First-principles data

- Ta4NbW (space group P4/mmm): r²SCAN ω_p 7.2 eV, RMS Fermi speed 0.58 ×10⁶ m/s, Allen–Dynes logarithmically averaged phonon energy 13 meV, Allen–Dynes root-mean-square phonon frequency ω_2 16 meV, product λ⟨ω²⟩ of electron-phonon coupling strength and mean-square phonon energy 190 meV², median phonon energy weighted by α²F(ω)/ω 14 meV
- GeAsSe (space group Pnna), holes: HSE06 + SOC maximum PF/τ at 300 K 17 ×10¹⁰ W/(m K² s), maximum PF/τ at 600 K 25 ×10¹⁰ W/(m K² s), maximum PF/τ at 900 K 27 ×10¹⁰ W/(m K² s)
- In4Sn3O12 (space group P1): r²SCAN max. polar LO freq. 715 1/cm
- Ba2TeSe5 (space group Cm), hole transport: HSE06 + SOC Seebeck coefficient (1e+18 cm⁻³ doping, 600 K) 604 uV/K, Seebeck coefficient (1e+19 cm⁻³ doping, 600 K) 407 uV/K, Seebeck coefficient (1e+20 cm⁻³ doping, 600 K) 222 uV/K, Seebeck coefficient (1e+21 cm⁻³ doping, 600 K) 79 uV/K